formula; system; functional; remark; segregation energy from the film's middle (negative if favorable) [eV per Ba]
a free-standing (100) film of 6 cation layers cut from polar orthorhombic (Pca21) HfO2; polar axis c, 1×2 cell, bare, doped with 1 Ba for Hf and 1 O vacancy per 51 Å² cell, dopants in the second cation layer; r2SCAN+rVV10; "this method missed its lab check; includes a lasting rearrangement of the host"; -0.723
unsupported (001) nanosheet comprising 6 cationic layers of m-ZrO2 (P21/c); 2x1 cell, bare film, Ba-doped at 1 Zr sites with 1 O vacancy, cell area 54 Å², dopants in the 2nd cation layer; one-shot HSE06 on r2SCAN+rVV10 orbitals and geometries; "the same calculation in r2SCAN+rVV10 missed its lab check; includes a lasting rearrangement of the host; the doped film is only metastable with the dopants in the middle"; -0.967
vacuum-separated Hf0.5Zr0.5O2 (001) slab containing 6 cation planes and constructed from the non-centrosymmetric orthorhombic structure (space group Pca2_1); polarization along c, alternating Hf and Zr planes, 1×2 surface cell, 2 × (OH⁻ on +P, H⁺ on −P), 1 Ba on Hf sites and 1 O vacancy per 53 Å² cell, dopants in the surface cation layer on the −P side; r2SCAN+rVV10; "this method missed its lab check; includes a rearrangement of a face with the dopants in the middle"; -2.644